Compound  Case  Method  Remark  ΔV at D/ε0 = 2 V/nm [mV]
3-layer MoS2 nanosheet with AbA CaC AbA interlayer registry  notation starts at the bottom, capitals mark anions, subject to a perpendicular field D/ε0, positive when directed upward, structure kept fixed, step is the potential change from the lower vacuum to the upper, net of the bare applied-field drop  r2SCAN+rVV10  not checked against measurements  3079.4